[r2SCAN] SrScAsH2 (space group No. 63): mean Sr Bader volume = 18.6 Å3, mean Sc Bader volume = 11.0 Å3, mean As Bader volume = 33.7 Å3, mean H Bader volume = 11.0 Å3
[r2SCAN+rVV10] ordered Hg0.5Cd0.5S (space group No. 62): VB1–VB2 splitting = 0.06 eV
[r2SCAN] BaZn2Al5 (space group No. 71): K_0 = 63 GPa
[r2SCAN] ordered CaSn0.5Ge0.5 (space group No. 11): imaginary dielectric function ε_2 (interband only) at 3 eV = 16, imaginary dielectric function ε_2 (interband only) at 5 eV = 5.9
[r2SCAN+U] FePuF6 (space group P-1): magnetization M = 0.0 μB/atom
[r2SCAN+rVV10 shifted to the HSE06 gap] C19H15BBrNO2 (space group No. 2): principal refractive index at 589 nm (18° from a) = 1.77, index of refraction at 589 nm for light polarized almost perpendicular to the ac-plane = 1.98, n(589 nm) at 29° from c = 2.28
[r2SCAN] Sc(OH)3 (scandium hydroxide) (space group No. 148): shear modulus G = 51.6 GPa, Young's modulus (Y) = 127 GPa, ν = 0.23, crystal density = 2.63 g/cc, K = 77.0 GPa, elastic anisotropy index Aᵁ = 0.85 [measured: Sc(OH)3 (Im-3): density = 2.65 g/cm³]
[r2SCAN] PaPuS3 (space group No. 62): magnetization M = 1.4 μB/atom
[r2SCAN] NaBS2 (space group R-3c): magnitude of C_Q(B) = 2.33 MHz, highest NQR transition frequency for B = 1.20 MHz
[r2SCAN] HfTi2Al3 (space group No. 65): mean Hf Bader volume = 18.1 Å3, mean Ti Bader volume = 12.9 Å3, mean Al Bader volume = 19.3 Å3
[r2SCAN] V2GeN (space group P63/mmc): ΔE_f = -0.8 eV atom⁻¹
[r2SCAN] La2PtGa (space group No. 11): shear modulus G = 16.0 GPa, Young's modulus (Y) = 44.3 GPa, ν = 0.39, crystal density = 8.40 g/cc, K = 62.6 GPa, elastic anisotropy index Aᵁ = 1.2
[r2SCAN] VFeIrPt (space group No. 47): resistivity–mean free path product along the worst axis = 16.2 ×10⁻¹⁶ Ω m², spin polarisation of the current = -37 %
[r2SCAN+U] Ra2EuWO6 (space group No. 225): average europium spin moment with its induced spin polarisation included = 6.99 μB
[r2SCAN] Mn3Sn2 (space group No. 166): 3d orbital population per Mn atom (occupied states) = 5.7, occupied Mn 3d band center relative to the Fermi level = -2.96 eV, 5s orbital population per Sn atom (occupied states) = 1.6, occupied Sn 5s band center relative to the Fermi level = -7.73 eV, 5p orbital population per Sn atom (occupied states) = 3.1, occupied Sn 5p band center relative to the Fermi level = -3.13 eV
[r2SCAN] LaNi5Sn (space group P63/mmc): nearest-neighbour Ni–Ni distance = 2.46 angstrom, Ni–Sn nearest-neighbor distance = 2.61 angstrom, La–Ni nearest-neighbor distance = 2.84 angstrom
[HSE06] C15H15Br2NO4 (space group No. 2): theoretical band gap = 4.0 eV
[r2SCAN+rVV10 shifted to the HSE06 gap] UZr2Se6 (space group No. 162): theoretical absorption onset relative to the band gap = 0.08 eV, direct optical absorption onset E_onset at 10 μm⁻¹ = 1.85 eV, optical absorption coefficient for vertical transitions at a wavelength of 589 nm = 5.7 per μm, η_max of an ideal 0.5 μm thick solar cell (direct transitions only) = 25.4 %
[r2SCAN+rVV10] C6H4CuN4O2 (space group No. 14): spacing between the uppermost valence band and the next one of like spin = 0.12 eV
[HSE06] AgRuO4 (space group No. 88): theoretical band gap = 0.8 eV
[r2SCAN+U] AgCrO2F2 (space group No. 11): C46 = 7.2 GPa
[r2SCAN] PtCu7 (space group No. 225): imaginary dielectric function ε_2 (interband only) at 0.5 eV = 37, imaginary dielectric function ε_2 (interband only) at 0.75 eV = 92, imaginary dielectric function ε_2 (interband only) at 1 eV = 46, imaginary dielectric function ε_2 (interband only) at 1.25 eV = 29, imaginary dielectric function ε_2 (interband only) at 1.5 eV = 23, imaginary dielectric function ε_2 (interband only) at 2 eV = 16
[r2SCAN+rVV10] C16H24AgKN4O12 (space group I4/m): C16 = -6.7 GPa
[r2SCAN] PtInS (space group No. 31): occupied S 3p band center relative to the Fermi level = -4.61 eV